## HfPtSSe3 (No. 6)
rVV10 results
bulk modulus: 40 GPa

## GaAl2P3 (No. 21)
DFT-PBEsol results
bulk modulus: 86 GPa

## MoIr2Al (P4/mmm)
MACE-MPA-0 (machine-learned potential) results
bulk modulus: 306 GPa

## SrPb4S5 (Immm)
DFT-HSE06 results
bulk modulus: 56 GPa

## ZnSc2SnN4 (No. 82)
DFT-PBEsol results
bulk modulus: 145 GPa

## Sc3Co6CdIn2 (No. 12)
DFT-PBEsol results
bulk modulus: 145 GPa

## YCoIn2 (No. 63)
PET-OMat-S (machine-learned potential) results
bulk modulus: 78 GPa

## Na7TaO6 (No. 146)
DFT-PBEsol results
bulk modulus: 68 GPa

## ScNb2B6 (No. 191)
DFT-PBEsol results
bulk modulus: 271 GPa

## PtCu (No. 59)
PET-OMAD-S (machine-learned potential) results
bulk modulus: 208 GPa

## LuGaO3 (No. 74)
DFT-PBEsol results
bulk modulus: 184 GPa

## Cs2TiCl4Br2 (No. 12)
DFT-PBEsol results
bulk modulus: 11 GPa

## YSc3As3S (No. 38)
DFT-PBEsol results
bulk modulus: 93 GPa

## IrGe2 (No. 58)
DFT-PBEsol results
bulk modulus: 154 GPa

## Ga3P2As (No. 31)
DFT-PBEsol results
bulk modulus: 80 GPa

## LaGaAl (No. 187)
DFT-HSE06 results
bulk modulus: 68 GPa